Simulation summary

According to r²SCAN on HSE06 geometries, a C–Ge defect pair (CN–GeSi) in beta-Si3N4 (space group P6_3/m) (charge 0, spin 1/2, on the N site with 3 Si at a mean 1.73 Å, about Cs symmetry, nucleus: Si with 4 N at 1.72 to 1.75 Å, 3.45 Å from the atom with the most spin, mean of 2 alike) (remark: the isotropic part lacks core polarization) has a ²⁹Si isotropic hyperfine coupling constant of 2.69 MHz and an A_dip(²⁹Si) (A∥ = A_iso + 2A_dip) of -0.49 MHz.